{"compound": "B-type Sc₂O₃", "system": "(1 0 0) face, slab thickness = 17.2 Å", "method": "DFT (PBE)", "remark": "doubtful: it includes the strain energy of another functional's geometry", "surface energy σ [J m-2]": 1.12}
{"compound": "RuNiSi₄", "space_group": "P4/mmm, no. 123", "system": "(1 0 1) face, slab thickness = 6.4 Å", "method": "DFT (PBE)", "N(E) within ~0.2 eV of E_F [states/eV per atom]": 0.441}
{"compound": "beta-Sn", "space_group": "I4₁/amd, no. 141", "system": "(1 1 0) face, slab thickness = 10.5 Å", "method": "LDA (VWN)", "remark": "doubtful", "N(E) within ~0.2 eV of E_F [states/eV per atom]": 0.644}
{"compound": "YSc₃InN₅", "space_group": "I4mm, no. 107", "system": "(1 1 0) face, slab thickness = 6.9 Å", "method": "DFT (PBEsol)", "avg. NN distance r_NN [Å]": 2.206, "slab thickness d between the centres of the outermost atoms [Å]": 4.803, "smallest interatomic separation [Å]": 2.104}